Calculated properties

bare monoclinic HfO2(001), surface Hf atom (bonded to 6 O; 0.8 Å below the adsorbate-free surface's top heavy atom) beside intact adsorbed B2H6, coverage 0.95 per nm² by HSE06 ΔSCF on r2SCAN+rVV10 geometries (remark: its lab check passed, but had no case like this; the surface is metastable, as it has a lower form; at best metastable, as a reacted form is lower; a bond of the surface opens; less sure for a transition metal in a compound) => Hf 4f7/2 core-level shift with respect to the substrate line -0.18 eV